Computed values

| compound | space group | theory | remark | E_form [eV/atom] |
|---|---|---|---|---|
| Au3GaTe4 | I-42m | MS1 | doubtful: it includes the strain energy of another functional's geometry | -0.2 |
| Mo5CrN6 | C2/m | HSE06 | - | -0.2 |
| Ga3Al5N7P | P3m1 | PET-OMAD-S (machine-learned potential) | - | -1.0 |
| quaternary Heusler CrFeCoGe | - | MACE-MPA-0 (machine-learned potential) | - | 0.0 |
| Ta4Mo3 | P6/mmm | HSE06 | - | 0.0 |
| MgY2O4 | Cmce | PBEsol | - | -3.3 |
| Hg9Li | Pmmm | optB88-vdW | doubtful: it includes the strain energy of another functional's geometry | 0.0 |
| Ca3La6BC2Ge3 | C2/m | MS1 | doubtful: it includes the strain energy of another functional's geometry | -0.3 |
| MoGa | I41/amd | MACE-MPA-0 (machine-learned potential) | - | 0.1 |
| IrCo2Ni2Si10 | R3m | r2SCAN | - | -0.4 |
| RuCuZn2 | P4/mmm | LDA | doubtful: it includes the strain energy of another functional's geometry | -0.2 |
| Pt2NiRu3 | R3m | r2SCAN | - | 0.5 |
| SbS3 | Cmcm | MACE-MPA-0 (machine-learned potential) | doubtful: it includes the strain energy of another functional's geometry | 0.0 |
| CoPt3 | P4/mmm | WC | - | -0.1 |
| ordered PbSnS0.5Te1.5 | Pmmm | rSCAN | doubtful: it includes the strain energy of another functional's geometry | -0.4 |
| Zn2LaBiO6 | R-3 | PBEsol | - | -1.8 |
| CsSrSb | P63/mmc | PBEsol | - | -0.7 |
| Na3Sc3Ga2N6 | P-6 | r2SCAN | - | -0.7 |
| AlCu7 | P2/m | SevenNet-0 (machine-learned potential) | - | -0.1 |
| In2Al5Sb6As | R3m | LAK | - | -0.3 |
| Ru2RhAl3 | P4/mmm | r2SCAN | - | -0.9 |
| Cd2HgSe2Te | Cm | PET-OMat-S (machine-learned potential) | - | -0.4 |
| ordered TiS0.5Se1.5 | P-1 | r²SCAN+D3(BJ) | - | -1.4 |
| ordered Mg0.25Hg0.5Zn0.25Te | R3m | PBEsol | - | -0.4 |